First-principles data

Q: What does PBEsol on HSE06 geometries give for Ir at the Al position (Ir_Al) in wurtzite AlN in P63mc (charge +1, spin 1/2, about C1 symmetry, nucleus: N with 3 Al at 1.87 to 1.92 Å and 1 Ir at 1.97 Å, 1.97 Å from the atom with the most spin)?
A: The ¹⁴N isotropic hyperfine coupling constant is 6.96 MHz, the ¹⁴N anisotropic hyperfine constant b (A∥ = a + 2b) is 5.96 MHz and the spin density integrated over the atom's Voronoi cell is 0.117 electrons.

Task: estimate the PBEsol on HSE06 geometries result for the N-vacancy pair (N_B–Vac_B) in h-BN in P63/mmc (at the measured lattice, charge +1, spin 1, about C2v symmetry, nucleus: N with 1 N at 1.36 Å and 2 B at 1.44 to 1.45 Å, 1.36 Å from the atom with the most spin, mean of 2 alike).
Answer: ¹⁴N isotropic hyperfine coupling constant -1.76 MHz, ¹⁴N anisotropic hyperfine constant b (A∥ = a + 2b) 2.55 MHz, ¹⁴N nuclear quadrupole coupling constant 3.12 MHz and spin density integrated over the atom's Voronoi cell 0.098 electrons

Q: What does DD-PBE0 on HSE06 geometries give for the Zn-F pair (Zn_Ga–F_i) in wurtzite GaN in P63mc (charge -1, spin 1/2, about Cs symmetry, nucleus: N with 3 Ga at 1.89 to 1.94 Å, with the most spin)?
A: The ¹⁴N isotropic hyperfine coupling constant is 30.0 MHz, the ¹⁴N anisotropic hyperfine constant b (A∥ = a + 2b) is 38.3 MHz, the ¹⁴N nuclear quadrupole coupling constant is 3.93 MHz and the spin density integrated over the atom's Voronoi cell is 0.790 electrons.